triclinic ordered Mg0.25Cd0.75TiN2 [P1, triclinic]; PET-OMat-S+D3(BJ) (machine-learned potential) (remark: doubtful: the cell and its end members may not have kept one structure); energy of mixing from CdTiN2 and MgTiN2 in the Pna21 structure 17.61 meV/atom
monoclinic ordered Mg0.5Cd0.5TiN2 [Pc, monoclinic]; SCAN (remark: doubtful: it includes the strain energy of another functional's geometry); energy of mixing from CdTiN2 and MgTiN2 in the Pna21 structure 23.38 meV/atom